crystal  system  method  remark  mean optical permittivity
ZrO2:La,Gd (P21/c monoclinic), La on 3.12% and Gd on 3.12% of cation sites, compensating vacancies on 1.56% of O sites  cell and ions relaxed to zero stress, single Zr30LaGdO63 SQS cell  DFT (PBEsol)  not checked against measurements  5.25
tetragonal (P42/nmc) phase of ZrO2 doped with Co on 9.38% of cation sites, with 4.69% of the O sites vacant for charge compensation  cell and ions relaxed to zero stress, single Zr29Co3O61 SQS cell  hybrid DFT (HSE06)  not checked against measurements; the tetragonal cell is distorted, and is tetragonal only on average  4.63